Within r²SCAN, monoclinic Ti$_{4}$V$_{3}$ in P2$_{1}$/m is found to have a density of 5.04 g/cm³, a cohesive energy of 4.68 eV/atom and a states at Fermi level of 0.87 per eV per atom.

Within r²SCAN, BaCa2Sn2O7 in Cmc21 is found to have a density of 5.66 g/cm³, an energy above competing phases of 55 meV/atom and a cohesive energy of 5.28 eV/atom.

Within r²SCAN, rhombohedral SmYFe$_{6}$ in R3m is found to have a density of 7.50 g/cm³, an energy above competing phases of 50 meV/atom and a states at Fermi level of 0.78 per eV per atom.

Within r²SCAN, monoclinic Lu$_{15}$InZr$_{16}$O$_{56}$ in C2 is found to have a density of 6.11 g/cm³, an energy above competing phases of 137 meV/atom and a cohesive energy of 7.22 eV/atom.

Within r²SCAN, HoPdSn in P-62m is found to have a density of 10.12 g/cm³, an energy above competing phases of -98 meV/atom and a states at Fermi level of 0.33 per eV per atom.

monoclinic ZrV$_{3}$O$_{9}$ in Cc was studied in r2SCAN+U, where its density equals 2.92 g/cm³ and its energy above competing phases equals 50 meV/atom.

monoclinic Pt$_{5}$Si$_{2}$ in C2/c was studied in r²SCAN, where its density equals 16.19 g/cm³, its energy above competing phases equals 143 meV/atom, its cohesive energy equals 5.94 eV/atom and its states at Fermi level equals 0.33 per eV per atom.

Within r²SCAN, monoclinic La$_{3}$AgSn$_{3}$ in C2/m is found to have a density of 7.02 g/cm³, an energy above competing phases of 27 meV/atom, a cohesive energy of 4.30 eV/atom and a states at Fermi level of 0.46 per eV per atom.

Within r²SCAN, orthorhombic BaGa$_{2}$B$_{2}$O$_{7}$ in Cmcm is found to have a density of 4.59 g/cm³, an energy above competing phases of -7 meV/atom and a cohesive energy of 5.90 eV/atom.

cubic CoPt$_{3}$ in Pm-3m was studied in r²SCAN, where its density equals 18.44 g/cm³, its energy above competing phases equals -3 meV/atom, its cohesive energy equals 5.58 eV/atom and its states at Fermi level equals 0.79 per eV per atom.

orthorhombic La$_{2}$Ir$_{5}$B$_{4}$ in Fmmm was studied in r²SCAN, where its density equals 13.36 g/cm³, its energy above competing phases equals -15 meV/atom, its cohesive energy equals 7.01 eV/atom and its states at Fermi level equals 0.26 per eV per atom.

Within r²SCAN, tetragonal Mn$_{2}$Fe$_{3}$Ge in I4$_{1}$/amd is found to have a density of 7.61 g/cm³, an energy above competing phases of 95 meV/atom, a cohesive energy of 4.06 eV/atom and a states at Fermi level of 0.51 per eV per atom.